InZn₅Ag₇ [#44]
functional: DFT (r2SCAN)
E_form: -0.01 eV atom⁻¹